{"compound": "Lu3Ir3Ga8", "space_group": "No. 71", "system": "r2SCAN-optimized geometry with lattice parameters a < b < c", "method": "DFT-r2SCAN", "product of bulk resistivity and electron mean free path for current along a, with constant mean free path [×10⁻¹⁶ Ω m²]": 16.7, "resistivity–mean free path product for transport along b, constant-λ approximation [×10⁻¹⁶ Ω m²]": 19.7, "ρ₀λ product along c (constant mean free path approximation) [×10⁻¹⁶ Ω m²]": 33.8, "ρ·λ (constant-MFP model, with ρ taken as 3/Tr σ) [×10⁻¹⁶ Ω m²]": 21.4}